First-principles data

Within r2SCAN + SOC, monoclinic IrSc₃C₄ in C2/m, #12 (remark: The undoped crystal's own electrons and holes change the coefficient by 10 μV/K or more up to 10²¹ per cm³ at 300 K, up to 10²¹ at 600 K and up to 10²¹ at 900 K, and the second set's often at heavier doping and lower temperature too. Those values hang on the overlap, and on giving electrons and holes the same relaxation time. r2SCAN can close a real gap) is found to have a thermopower S at 300 K (undoped, direction of third-highest electrical conductivity) of 37 μV/K, a thermopower S at 600 K (undoped, direction of third-highest electrical conductivity) of 35 μV/K and a thermopower S at 900 K (undoped, direction of third-highest electrical conductivity) of 35 μV/K.